## In₂MnZnF₆ (indium manganese zinc fluoride) (space group Fm3̄m, #225), +2% biaxial (110) strain at constant perpendicular cell length
DFT-PBEsol results
largest atomic spin magnetic moment: 4.353 Bohr magnetons
elastic strain energy: 5.834 meV/atom
average in-plane normal stress (+ tensile, − compressive): 3.088 GPa

## TiNbRu₃Al intermetallic (space group Amm2, #38)
DFT-PBEsol results
formation energy from the elements: -0.63 eV/atom

## MgPdCuSi (space group F-43m)
DFT (LDA) results
computed electronic band gap: 0.00 eV

## ordered MnSe₀.₁₂₅Te₀.₈₇₅ (space group P3m1, #156)
DFT (r2SCAN) results
remark: not the ground state
average volume per atom: 31.6 Å3/atom

## ordered Sc₀.₅Al₀.₅N (space group C2/m, #12)
DFT (r2SCAN) results
formation energy from the elements: -1.70 eV/atom

## ordered Ge₀.₅Si₀.₅O₂ (space group Cc, #9)
DFT (r2SCAN) results
length of lattice vector a: 5.067 Å
lattice constant b: 8.712 Å
cell parameter along the c axis: 8.401 Å
calculated density: 2.952 g/cm^3
average nearest-neighbor distance: 1.634 Å
cell angle beta (conventional cell): 91.95 deg

## P1 Rb2 Sb1 Sn2 (space group P3m1, #156)
HSE12 results
computed direct gap Eg,dir: 0.865 eV

## Hf1 Se2 Te2 V1 (space group P3̄m1, #164)
DFT (LDA) results
formation energy from the elements: -0.67 eV/atom

## CaHfN₂ (calcium hafnium nitride) (space group P4/nmm, #129)
DFT-PBEsol results
hole effective mass (harmonic mean over directions): 0.574 mₑ
Hill shear modulus: 24.94 GPa
VRH-averaged elastic modulus E: 70.18 GPa
C11: 142.8 GPa
C12: 139.2 GPa

## Ga5AlNP5 (space group Cm)
PET-MAD-S 1.6 (machine-learned potential) results
average volume per atom: 18.7 Å3/atom

## CuInI4 (space group I-4)
PET-OMat-S+D3(BJ) (machine-learned potential) results
remark: without LO-TO splitting
top zone-centre optical mode: 172 cm⁻¹

## ZrCuAg₂ intermetallic (space group I4̄m2, #119), at the lattice parameters of ZrAuAg₂
optB88-vdW results
density of states N(E) averaged over approximately EF ± 0.2 eV: 0.755 states/eV per atom
average vF: 3.695 10⁵ m/s

## Co2TaSi2 (space group I4/mmm)
hybrid DFT (HSE06) results
formation energy from the elements: -0.35 eV/atom

## Sr2Ge (space group Fm-3m)
AM05 results
formation energy from the elements: -0.56 eV/atom

## NiPtAu₂ intermetallic (space group P2/m, #10)
DFT-PBEsol results
density of states N(E) averaged over approximately EF ± 0.4 eV: 1.146 states/eV per atom
spin polarization near the Fermi level: -26.32 %
maximum phonon frequency at Γ (simulation cell): 211.8 cm⁻¹
largest atomic spin magnetic moment: 0.366 Bohr magnetons
alloy formation enthalpy from the R3̄m parent compounds PtAu and NiAu: -9.039 meV/atom

## In₄Cu₄BiSb₃ (indium copper bismuth antimonide) (space group P4̄3m, #215)
DFT-PBEsol results
average volume per atom: 22.0 Å3/atom